First-principles data

Crystal	Symmetry	Functional	Mixing enthalpy with respect to Cmcm CsCuClBr and Cmcm CsCuClI [meV atom⁻¹]
orthorhombic Cu$_{2}$Cs$_{2}$Cl$_{2}$IBr	#38	BEEF-vdW	4.008